Simulation summary

r2SCAN predicts that MoFeP2 (P63/mmc, hexagonal) has a plasma frequency ωp of 3.19 eV, a Fermi-surface rms average of vF of 4.05 ×10⁵ m/s, a ρ0λ product of 19.8 ×10⁻¹⁶ Ω m², a smallest principal plasma frequency of 2.01 eV, a maximum Drude plasma frequency of 3.64 eV and a ρ × λ (best axis) of 15.2 ×10⁻¹⁶ Ω m².
r2SCAN gives HfNiGa4 (Cmcm) a plasma frequency ωp of 3.78 eV, a Fermi-surface rms average of vF of 5.11 ×10⁵ m/s, a ρ0λ product of 20.3 ×10⁻¹⁶ Ω m², a smallest principal plasma frequency of 3.34 eV, a maximum Drude plasma frequency of 4.00 eV and a ρ × λ (best axis) of 17.5 ×10⁻¹⁶ Ω m².
r2SCAN gives Sc2PtAg (Fm-3m, cubic) a plasma frequency ωp of 5.35 eV, a Fermi-surface rms average of vF of 5.74 ×10⁵ m/s and a ρ0λ product of 10.2 ×10⁻¹⁶ Ω m².
r2SCAN predicts that Ta2Ir2Au (P4/mbm) has a plasma frequency ωp of 4.35 eV, a Fermi-surface rms average of vF of 4.72 ×10⁵ m/s, a ρ0λ product of 13.5 ×10⁻¹⁶ Ω m², a smallest principal plasma frequency of 4.10 eV, a maximum Drude plasma frequency of 4.80 eV and a ρ × λ (best axis) of 9.77 ×10⁻¹⁶ Ω m².
r2SCAN gives Rh6B2P (C2/m) a plasma frequency ωp of 4.96 eV, a Fermi-surface rms average of vF of 5.71 ×10⁵ m/s, a ρ0λ product of 12.1 ×10⁻¹⁶ Ω m², a smallest principal plasma frequency of 4.58 eV, a maximum Drude plasma frequency of 5.59 eV and a ρ × λ (best axis) of 9.91 ×10⁻¹⁶ Ω m².
r2SCAN predicts that Mg4As3 (I-43d, cubic) has a plasma frequency ωp of 2.72 eV, a Fermi-surface rms average of vF of 2.55 ×10⁵ m/s and a ρ0λ product of 18.3 ×10⁻¹⁶ Ω m².
r2SCAN gives Sc3Hf4Zr (Pmm2, orthorhombic) a plasma frequency ωp of 3.04 eV, a Fermi-surface rms average of vF of 3.09 ×10⁵ m/s, a ρ0λ product of 17.4 ×10⁻¹⁶ Ω m², a smallest principal plasma frequency of 2.41 eV, a maximum Drude plasma frequency of 3.89 eV and a ρ × λ (best axis) of 11.3 ×10⁻¹⁶ Ω m².
r2SCAN gives Ru2NbAl (P4/mmm, tetragonal) a plasma frequency ωp of 2.82 eV, a Fermi-surface rms average of vF of 5.71 ×10⁵ m/s, a ρ0λ product of 37.5 ×10⁻¹⁶ Ω m², a smallest principal plasma frequency of 2.34 eV, a maximum Drude plasma frequency of 3.59 eV and a ρ × λ (best axis) of 25.1 ×10⁻¹⁶ Ω m².
r2SCAN predicts that W5Mo6Cr (Immm, orthorhombic) has a plasma frequency ωp of 5.67 eV, a Fermi-surface rms average of vF of 6.06 ×10⁵ m/s, a ρ0λ product of 10.0 ×10⁻¹⁶ Ω m², a smallest principal plasma frequency of 5.56 eV, a maximum Drude plasma frequency of 5.76 eV and a ρ × λ (best axis) of 9.65 ×10⁻¹⁶ Ω m².
r2SCAN predicts that Cm2AuP2O (C2/m, monoclinic) has a plasma frequency ωp of 0.46 eV, a Fermi-surface rms average of vF of 2.21 ×10⁵ m/s, a ρ0λ product of 548 ×10⁻¹⁶ Ω m², a smallest principal plasma frequency of 0.31 eV, a maximum Drude plasma frequency of 0.60 eV and a ρ × λ (best axis) of 355 ×10⁻¹⁶ Ω m².
r2SCAN predicts that Mg8Ru (I4/mmm, tetragonal) has a plasma frequency ωp of 4.04 eV, a Fermi-surface rms average of vF of 6.65 ×10⁵ m/s, a ρ0λ product of 21.4 ×10⁻¹⁶ Ω m², a smallest principal plasma frequency of 3.83 eV, a maximum Drude plasma frequency of 4.43 eV and a ρ × λ (best axis) of 19.0 ×10⁻¹⁶ Ω m².
r2SCAN+rVV10 predicts that CaBi2Cu2O4Se2 (I4/mmm, tetragonal) has a plasma frequency ωp of 2.65 eV, a Fermi-surface rms average of vF of 3.16 ×10⁵ m/s, a ρ0λ product of 24.2 ×10⁻¹⁶ Ω m², a smallest principal plasma frequency of 1.23 eV, a maximum Drude plasma frequency of 3.13 eV and a ρ × λ (best axis) of 18.1 ×10⁻¹⁶ Ω m².
r2SCAN gives ScZr2AlN (P4/mmm, tetragonal) a plasma frequency ωp of 3.72 eV, a Fermi-surface rms average of vF of 3.83 ×10⁵ m/s, a ρ0λ product of 14.8 ×10⁻¹⁶ Ω m², a smallest principal plasma frequency of 3.58 eV, a maximum Drude plasma frequency of 3.98 eV and a ρ × λ (best axis) of 13.1 ×10⁻¹⁶ Ω m².
r2SCAN predicts that La6Fe2Zn (Immm, orthorhombic) has a plasma frequency ωp of 1.86 eV, a Fermi-surface rms average of vF of 2.22 ×10⁵ m/s, a ρ0λ product of 34.8 ×10⁻¹⁶ Ω m², a smallest principal plasma frequency of 1.63 eV, a maximum Drude plasma frequency of 2.04 eV and a ρ × λ (best axis) of 31.1 ×10⁻¹⁶ Ω m².
r2SCAN predicts that Y3Cu8In (R3m, rhombohedral) has a plasma frequency ωp of 2.67 eV, a Fermi-surface rms average of vF of 3.11 ×10⁵ m/s, a ρ0λ product of 22.6 ×10⁻¹⁶ Ω m², a smallest principal plasma frequency of 2.38 eV, a maximum Drude plasma frequency of 2.80 eV and a ρ × λ (best axis) of 20.3 ×10⁻¹⁶ Ω m².
r2SCAN predicts that Sc3SiN2 (P63/mmc, hexagonal) has a plasma frequency ωp of 3.58 eV, a Fermi-surface rms average of vF of 6.12 ×10⁵ m/s, a ρ0λ product of 24.5 ×10⁻¹⁶ Ω m², a smallest principal plasma frequency of 1.56 eV, a maximum Drude plasma frequency of 4.24 eV and a ρ × λ (best axis) of 17.7 ×10⁻¹⁶ Ω m².
r2SCAN gives Ni3ZrS3 (R-3) a plasma frequency ωp of 2.08 eV, a Fermi-surface rms average of vF of 3.28 ×10⁵ m/s, a ρ0λ product of 38.5 ×10⁻¹⁶ Ω m², a smallest principal plasma frequency of 1.14 eV, a maximum Drude plasma frequency of 2.42 eV and a ρ × λ (best axis) of 28.6 ×10⁻¹⁶ Ω m².
r2SCAN gives Y2IrSi3 (Fmmm) a plasma frequency ωp of 2.47 eV, a Fermi-surface rms average of vF of 3.99 ×10⁵ m/s, a ρ0λ product of 34.6 ×10⁻¹⁶ Ω m², a smallest principal plasma frequency of 2.23 eV, a maximum Drude plasma frequency of 2.60 eV and a ρ × λ (best axis) of 30.4 ×10⁻¹⁶ Ω m².
r2SCAN predicts that La3Ga2Ge4 (C2/m) has a plasma frequency ωp of 3.62 eV, a Fermi-surface rms average of vF of 5.58 ×10⁵ m/s, a ρ0λ product of 22.2 ×10⁻¹⁶ Ω m², a smallest principal plasma frequency of 2.88 eV, a maximum Drude plasma frequency of 4.15 eV and a ρ × λ (best axis) of 17.6 ×10⁻¹⁶ Ω m².
r2SCAN predicts that TiTa4W3 (Pmmm, orthorhombic) has a plasma frequency ωp of 5.73 eV, a Fermi-surface rms average of vF of 5.01 ×10⁵ m/s, a ρ0λ product of 8.09 ×10⁻¹⁶ Ω m², a smallest principal plasma frequency of 4.47 eV, a maximum Drude plasma frequency of 7.08 eV and a ρ × λ (best axis) of 5.26 ×10⁻¹⁶ Ω m².
r2SCAN gives Ca2FeIr2 (Immm, orthorhombic) a plasma frequency ωp of 3.24 eV, a Fermi-surface rms average of vF of 2.98 ×10⁵ m/s, a ρ0λ product of 16.4 ×10⁻¹⁶ Ω m², a smallest principal plasma frequency of 1.68 eV, a maximum Drude plasma frequency of 4.30 eV and a ρ × λ (best axis) of 9.20 ×10⁻¹⁶ Ω m².
r2SCAN gives Sc2Pd3 (Cmcm, orthorhombic) a plasma frequency ωp of 4.41 eV, a Fermi-surface rms average of vF of 4.93 ×10⁵ m/s, a ρ0λ product of 13.4 ×10⁻¹⁶ Ω m², a smallest principal plasma frequency of 4.09 eV, a maximum Drude plasma frequency of 4.61 eV and a ρ × λ (best axis) of 12.8 ×10⁻¹⁶ Ω m².
r2SCAN predicts that La2Ir4GaAs3 (P-4m2, tetragonal) has a plasma frequency ωp of 3.37 eV, a Fermi-surface rms average of vF of 3.72 ×10⁵ m/s, a ρ0λ product of 17.5 ×10⁻¹⁶ Ω m², a smallest principal plasma frequency of 2.45 eV, a maximum Drude plasma frequency of 3.74 eV and a ρ × λ (best axis) of 14.6 ×10⁻¹⁶ Ω m².
r2SCAN predicts that Ca3Cu11 (Immm, orthorhombic) has a plasma frequency ωp of 5.20 eV, a Fermi-surface rms average of vF of 6.90 ×10⁵ m/s, a ρ0λ product of 13.1 ×10⁻¹⁶ Ω m², a smallest principal plasma frequency of 4.17 eV, a maximum Drude plasma frequency of 5.66 eV and a ρ × λ (best axis) of 11.4 ×10⁻¹⁶ Ω m².